Calculated properties

| Compound | System | Functional | Remark | log10 of the ratio of the uptake rate on W(110) to that on SiO<sub>2</sub> at 250 °C | log10 of the ratio of the uptake rate on W(110) to that on SiO<sub>2</sub> at 350 °C |
|---|---|---|---|---|---|
| clean (110) surface of tungsten in comparison with amorphous SiO<sub>2</sub> bearing 4.1 OH per square nanometer | initial uptake of (cyclopentadienyl)tris(dimethylamido)hafnium after the inhibitor C6H6 (100 Pa; a layer with a one-molecule gap in each cell wherever it stays), precursor partial pressure 10 Pa | transition-state theory on optB88-vdW//r²SCAN+rVV10 (no better than guessing on published processes) | r2SCAN+rVV10 missed its lab check on sticking probabilities; first steps on ideal surfaces, not a film's selectivity; one patch of a glass that a learned potential made; the slab has a lower form; this approach missed its lab check on selectivity; uptake on W(110) is rough | -4.1 | -5.1 |